| formula | functional | remark | thermodynamic energy threshold E_thr at 0 K [eV] |
|---|---|---|---|
| gas-phase ion-pair formation e⁻ + Ta(NEtMe)2 → Ta(NEtMe)⁻ + NEtMe⁺ (rearranged) + e⁻ | PBE0-D3(BJ)//ωB97X-D3(BJ) | not checked against measurements | 8.90 |